Task: estimate the optB88-vdW result for ordered W$_{0.25}$Mo$_{0.75}$Se$_{0.25}$S$_{1.25}$Te$_{0.5}$ [#6].
Answer: energy of mixing ΔE$_{mix}$ (reference states: WMo$_{3}$Se$_{6}$Te$_{2}$ and WMo$_{3}$S$_{6}$Te$_{2}$, both in space group Pm) -8.090 meV/atom